First-principles data

Calculations on TiO [P6̄m2, #187] with HSE06 hybrid DFT yield a frequency of the lowest Γ-point optical mode (negative values denote imaginary frequencies) of 465.5 1/cm.